Crystal & Case & Method & Remark & Result \\
\hline
bare tungsten(110) & reaction [C4H9S]* + Mo(C6H6)2 → [C4H9S]Mo(C6H6)* + C6H6 at a full inhibitor layer of butanethiol (bound by BuSH → C4H9S* + ½ H2; 6.1 per nm²), in-plane cell area 1.48 nm², pressure of the gas 10 Pa & transition-state theory on optB88-vdW//r2SCAN+rVV10 & not checked against measurements; from a constrained structure, not a true saddle; with estimated vibrations & log10 of the forward rate constant from the adsorbed state (s⁻¹) at 250 °C -76.5 \\
amorphous SiO$_2$ surface with an OH density of 4.1 nm⁻² & reaction O-H* + Ru(EtCp)2 → O-Ru(EtCp)* + EtCpH (Ru(EtCp)2 = bis(ethylcyclopentadienyl)ruthenium) at a full inhibitor layer of (dimethylamino)dimethyl(octyl)silane (bound by SiMe2(nOct)(NMe2) + H* → SiC10H23* + C2H7N; 2.8 per nm²), less one molecule per cell,, surface cell area 1.45 nm² & r2SCAN+rVV10 & an unconfirmed saddle; one patch of a glass that a learned potential made; the reference layer relaxed to a lower form; the slab has a lower form & r‡(H–C) for the reacting atoms 1.10 Å; r‡(Ru–O) for the reacting atoms 2.85 Å; r‡(O–H) for the reacting atoms 2.03 Å; TS Ru–C distance (reacting, shortest of 5) 2.17 Å; reacting ruthenium–carbon distance at the transition state, longest of 5 2.44 Å \\
amorphous HfO$_2$ surface with an OH density of 6.7 nm⁻² & H2O adsorbed on a full inhibitor layer of benzotriazole (bound by benzotriazole + OH* → C6H4N3* + H2O; 4.2 per nm²), surface cell area 1.19 nm² & transition-state theory on optB88-vdW//r2SCAN+rVV10 & r2SCAN+rVV10 missed its lab check on layers' densities and losses; one patch of a glass that a learned potential made & E$_a$(molecular desorption, 250 °C) in the Arrhenius rate law 0.90 eV; decadic logarithm of the molecular desorption rate constant in s⁻¹ at 150 °C 5.9; decadic logarithm of the molecular desorption rate constant in s⁻¹ at 250 °C 7.9; decadic logarithm of the molecular desorption rate constant in s⁻¹ at 350 °C 9.3; decadic logarithm of the molecular desorption rate constant in s⁻¹ at 450 °C 10.3 \\
clean TiN(100) & reaction [C11H19O2]* + Ru(tmm)(CO)3 → [C11H19O2]Ru(tmm)(CO)2* + CO (Ru(tmm)(CO)3 = tricarbonyl(trimethylenemethane)ruthenium) at a full inhibitor layer of 2,2,6,6-tetramethyl-3,5-heptanedione (enol) (bound by Hthd → C11H19O2* + ½ H2; 1.7 per nm²), surface cell area 1.78 nm² & optB88-vdW//r2SCAN+rVV10 & not checked against measurements; from a constrained structure, not a true saddle & apparent activation energy relative to the separated reactants 3.88 eV; E$_a$ from the adsorbed state 4.52 eV \\
bare Ru(0001) & reaction CoCp2 → C10H9Co* + H* (by C-H scission; CoCp2 = bis(cyclopentadienyl)cobalt) at a full inhibitor layer of aniline (bound by aniline → C6H6N* + ½ H2; 1.9 per nm²), 1.57 nm² cell, gas at 10 Pa & transition-state theory on optB88-vdW//r2SCAN+rVV10 & not checked against measurements; assumes that the H is carried off; with estimated vibrations & log10 of the net rate per site in s⁻¹ at 150 °C, for this reaction in the absence of competing ones 4.3; log10 of the net rate per site in s⁻¹ at 250 °C, for this reaction in the absence of competing ones 4.2; log10 of the net rate per site in s⁻¹ at 350 °C, for this reaction in the absence of competing ones 4.2 \\
bare copper(100) & reaction Ru(tmm)(CO)3 → Ru(tmm)(CO)2* + CO* (Ru(tmm)(CO)3 = tricarbonyl(trimethylenemethane)ruthenium), surface cell area 1.01 nm² & RPBE//r2SCAN+rVV10 & r2SCAN+rVV10 missed its lab check on barriers; a higher saddle may lie on the way; the adsorbed molecule has a nearly broken bond & E$_a$ from the adsorbed state 0.77 eV \\